Computed values

A surface W atom (bonded to H and 10 W, and to C and Si of the adsorbate; 0.1 Å above the adsorbate-free surface's top heavy atom; one of 2 alike) beside the adsorbed product of the step SiMe3(NMe2) → SiMe3* + NMe2* on bare W(110) (coverage 0.88 per nm²) was studied in PBEsol ΔSCF on r²SCAN+rVV10 geometries (remark: its lab check passed, but had no case like this; the product may have lower forms), where its W 4f7/2 core-level binding energy (CLBE, Fermi-level reference, aligned to one measured peak) equals 31.33 eV and its W 4f7/2 CLS relative to the substrate component equals -0.06 eV. Within PBEsol ΔSCF on r²SCAN geometries, a W atom (bonded to 2 O at 2.15 to 2.18 Å and 9 W at 2.63 to 3.14 Å; in the electrode's outer plane) in a stack of metal-insulator-metal stack (amorphous Al$_{2}$O$_{3}$, W(110) electrodes, O excess of 6.2 atoms/nm²) (remark: atoms' shifts narrowly missed their lab check; one small model of the interface; the stack has a lower, rebuilt form) is found to have a W 4f7/2 core-electron binding energy (CEBE) from the Fermi level, with one-line calibration to experiment of 31.29 eV, an E$_{B}$(W 4f) − mean E$_{B}$(W 4f, electrode interior) of 0.13 eV, an initial-state contribution to the W 4f core-level shift relative to the mean line inside the electrode of 0.21 eV and a final-state term of ΔE$_{B}$(W 4f) relative to the mean E$_{B}$ in the electrode interior of -0.08 eV.